Task: estimate the PBEsol result for P on Si's site next to a vacancy of Si in 3C-SiC (F-43m) (in the lowest form on its migration path) (remark: a rival form or path lies close; not checked against measurements).
Answer: lowest principal value of the elastic dipole (positive if it expands the crystal) (charge 0) -33.1 eV, middle principal value of the elastic dipole (positive if it expands the crystal) (charge 0) -8.5 eV and highest principal value of the elastic dipole (positive if it expands the crystal) (charge 0) 0.8 eV

Task: estimate the HSE06 result for Ge on Al's site next to Mg on Al's site in alpha-Al2O3 (R-3c) (in its lowest form at each charge) (remark: the pair may not be bound; not checked against measurements).
Answer: lowest principal value of the elastic dipole (positive if it expands the crystal) (charge -2, Fermi level at the valence band top) 10.8 eV, middle principal value of the elastic dipole (positive if it expands the crystal) (charge -2, Fermi level at the valence band top) 36.0 eV and highest principal value of the elastic dipole (positive if it expands the crystal) (charge -2, Fermi level at the valence band top) 39.4 eV

Q: What does r2SCAN give for As on Si's site next to a vacancy of Si in alpha-quartz SiO2 (P3221) (in its lowest form at each charge) (remark: the supercell may bias an open shell's anisotropy; depends on the cell's size; not checked against measurements)?
A: The lowest principal value of the elastic dipole (positive if it expands the crystal) (charge 0) is -22.5 eV, the middle principal value of the elastic dipole (positive if it expands the crystal) (charge 0) is 4.4 eV and the highest principal value of the elastic dipole (positive if it expands the crystal) (charge 0) is 13.2 eV.

Q: What does DD-r2SCAN give for Mn on Ga's site next to a vacancy of Ga in wurtzite GaN (P63mc) (in its lowest form at each charge) (remark: the spin is unsure; not checked against measurements)?
A: The lowest principal value of the elastic dipole (positive if it expands the crystal) (charge 0) is 0.6 eV, the middle principal value of the elastic dipole (positive if it expands the crystal) (charge 0) is 5.3 eV and the highest principal value of the elastic dipole (positive if it expands the crystal) (charge 0) is 6.7 eV.

Q: What does DD-r2SCAN give for C on O's site next to Sr on Hf's site in HfO2 (Pca21) (in its lowest form at each charge) (remark: the supercell may bias an open shell's anisotropy; not checked against measurements)?
A: The lowest principal value of the elastic dipole (positive if it expands the crystal) (charge +1, Fermi level at the valence band top) is 16.0 eV, the middle principal value of the elastic dipole (positive if it expands the crystal) (charge +1, Fermi level at the valence band top) is 20.4 eV and the highest principal value of the elastic dipole (positive if it expands the crystal) (charge +1, Fermi level at the valence band top) is 29.8 eV.